Computed values

Q: What does harmonic transition-state theory on RPBE//rev-vdW-DF2 give for the reaction chd* → cyclo[CH2CHCHCHCHCH]* + H* on Mo(321) (chd: 1,3-cyclohexadiene)?
A: The log10 of the rate constant of the forward reaction in s⁻¹ at 200 °C is 5.3, the log10 of the rate constant of the forward reaction in s⁻¹ at 300 °C is 6.6, the log10 of the rate constant of the forward reaction in s⁻¹ at 400 °C is 7.5, the log10 kb (s⁻¹ per site, unit coverages) at 300 °C is 2.8 and the log10 of the probability of reaction per surface impingement from the gas at 300 °C is 0.0.

Task: estimate the harmonic transition-state theory on optB88-vdW//rev-vdW-DF2 result for the reaction CH2NH2* → CH2* + NH2* on Ru(10-15) (remark: the same calculation in rev-vdW-DF2 missed its lab check on barriers).
Answer: log10 of the rate constant of the forward reaction in s⁻¹ at 200 °C 3.0, log10 of the rate constant of the forward reaction in s⁻¹ at 300 °C 4.9, log10 of the rate constant of the forward reaction in s⁻¹ at 400 °C 6.2 and log10 kb (s⁻¹ per site, unit coverages) at 300 °C -1.1